AuNi in Pm-3m / GGA-PBEsol / V/N: 13.6 Å3/atom
BiInF6 in R-3 / LDA (remark: without LO-TO splitting) / ω_max(Γ): 540 cm⁻¹
MgMnTeO6 in P312, at 4 GPa / r²SCAN (remark: not the ground state) / electron band mass: 1.04 m₀
Co7Mn in Fm-3m, at 6 gigapascals / MEAM (force field) / V/N: 10.8 Å3/atom